TiSiGe (Fdd2), (010) surface, 8.6 Å film
functional: DFT (PBEsol)
workfunction: 3.97 eV